First-principles data

Zn₂(SeO₄)(TeO₃) (P2₁) | r2SCAN (remark: signs depend on the cell's orientation) | second-order NLO tensor element d23 -1.34 pm/V | second-order NLO tensor element d22 -0.80 pm/V | second-order NLO tensor element d14 -0.31 pm/V | second-order NLO tensor element d16 0.27 pm/V
CeSe2Br2 (C2/m) | r2SCAN+rVV10 (remark: without LO-TO splitting) | top zone-centre optical mode 313 cm^-1